{"compound": "amorphous Si62Mg29P9 oxide", "method": "DFT (r2SCAN)", "remark": "a learned potential made the glass", "static dielectric constant": 5.38}